ScN, (001) film, about 11 Å thick | HSE06 | electron affinity χ: 3.03 eV